r²SCAN run on V4ZnGeC2 (P-6m2, hexagonal) finished: first-neighbor distance r(V–C) = 2.00 Å, first-neighbor distance r(V–Ge) = 2.61 Å, first-neighbor distance r(V–Zn) = 2.74 Å
r²SCAN run on CaMg6In2 (P4/mmm, tetragonal) finished: smallest indium–indium separation d_min = 2.80 Å, first-neighbor distance r(Mg–In) = 2.91 Å, smallest magnesium–magnesium separation d_min = 3.18 Å, first-neighbor distance r(Ca–In) = 3.50 Å
r²SCAN run on YSc4Zn5 (P4/mmm) finished: first-neighbor distance r(Sc–Zn) = 2.86 Å, first-neighbor distance r(Y–Zn) = 3.08 Å
r²SCAN run on Ta5Nb4Sn2 (P-1, triclinic) finished: smallest tantalum–tantalum separation d_min = 2.78 Å, first-neighbor distance r(Ta–Nb) = 2.80 Å, first-neighbor distance r(Nb–Sn) = 2.85 Å
r²SCAN run on Ca2Ni3AuGe4 (P-4m2, tetragonal) finished: first-neighbor distance r(Ni–Ge) = 2.33 Å, first-neighbor distance r(Au–Ge) = 2.52 Å, first-neighbor distance r(Ca–Ge) = 3.13 Å
r²SCAN run on Hf6MnSb2 (P-62m, hexagonal) finished: first-neighbor distance r(Hf–Mn) = 2.62 Å, first-neighbor distance r(Hf–Sb) = 2.97 Å
r²SCAN run on TlAlP2O7 (P2_1/c, monoclinic) finished: first-neighbor distance r(P–O) = 1.49 Å, first-neighbor distance r(Al–O) = 1.86 Å, first-neighbor distance r(Tl–O) = 2.81 Å
r2SCAN+rVV10 run on C13H13F3O2 (P-1, triclinic) finished: first-neighbor distance r(H–O) = 0.99 Å, first-neighbor distance r(C–H) = 1.08 Å, first-neighbor distance r(C–O) = 1.22 Å, first-neighbor distance r(C–F) = 1.34 Å, smallest carbon–carbon separation d_min = 1.39 Å